Simulation summary

We ran r2SCAN on r2SCAN+rVV10 geometries on a surface Zn atom (bonded to 3 O, and to Cl of the adsorbate; 1.3 Å below the adsorbate-free surface's top heavy atom) beside reacted SiHCl3 (split into Cl2HSi (on O) and Cl (on Zn)) on hydroxylated (0001) slab of wurtzite ZnO (bridging OH: 5.6 nm⁻²) (surface coverage 0.92 nm⁻²) (remark: the slab has an unscreened polarization field; other products may be lower) and found that its Q_Bader of Zn (ground state) is 1.24 e and its net Bader charge of the core-ionized zinc atom, core-hole charge included is 1.82 e.
We ran r2SCAN meta-GGA on interstitial Zn in amorphous GeO2 (charge state q = +2, lowest-energy site per supercell, averaged over supercells) (remark: a learned potential made the glass) and found that its Bader charge of Zn is 1.40 e and its total spin moment M_tot is 0.0 Bohr magnetons.
When interstitial Zn in amorphous Zn2SiO4 (charge state +2, averaged over cells) is calculated with r2SCAN meta-GGA (remark: a learned potential made the glass), the Bader charge of Zn at the migration saddle point is 1.37 e, the net spin moment at the migration saddle point is 0.0 Bohr magnetons, the dNN(Zn) at the migration transition state is 1.91 Å and the E_strain of the glass (transition state of migration) is 3.92 eV.
When a Zn atom (in C2H5Zn; bonded to C, and to 3 Pd of the surface) of the adsorbed product of the step ZnEt2 → ZnEt* + Et* on adsorbate-free Pd(111) (surface coverage 0.95 nm⁻²) is calculated with r2SCAN on r2SCAN+rVV10 geometries (remark: the product may have lower forms), the Q_Bader of Zn (ground state) is 0.61 e, the net Bader charge of the core-ionized zinc atom, core-hole charge included is 0.99 e and the ΔN_Bader of the adsorbate (core-hole state minus ground state, overestimates charge transfer) is 0.70.
We ran r2SCAN meta-GGA on N on P's site next to Zn on Ga's site in zinc-blende GaP (F-43m) (charge -1, atom: Zn with 1 N at 2.13 Å and 3 P at 2.41 Å, part of the defect) and found that its QTAIM atomic charge of Zn in the ground state is 0.78 e.
When an added Zn atom in Nb2N (P-31m) (having taken the site of one N, which it pushed off) is calculated with r2SCAN meta-GGA, the Bader charge on Zn is -1.07 e, the μ(Zn) is 0 Bohr magnetons, the relaxation volume ΔV_rel is 17.1 Å^3, the minimum Zn-Nb distance is 2.37 Å and the minimum Zn-N distance is 2.72 Å.
We ran r2SCAN meta-GGA on Zn_Ti substitutional defect in amorphous Ti47N33O20 (site-averaged) (remark: a learned potential made the glass) and found that its Bader charge of Zn is 1.06 e, its volume assigned to zinc by Bader partitioning of the charge density is 9.6 Å^3, its Zn magmom is 0 Bohr magnetons and its nearest-neighbor distance of Zn is 2.01 Å.